DFT results

[PBE0-D3(BJ)//ωB97X-D3(BJ)] bimolecular gas-phase insertion step GeH2 + GeCl4 → GeH2ClGeCl3 (remark: the same calculation in ωB97M-V missed its lab check on activation energies): ΔH‡(298 K) relative to separated reactants on the singlet surface = -21.0 kJ mol⁻¹
[optB88-vdW//rev-vdW-DF2] CH4 adsorbed on Al/Sc-terminated Al3Sc(111) precovered with 8.6 CH3 per nm², 1.16 nm² cell (remark: the same calculation in rev-vdW-DF2 missed its lab check on clean surfaces): E_ad (negative = bound) = -0.22 eV, shift in adsorption energy vs. the clean surface (positive if weaker) = -0.01 eV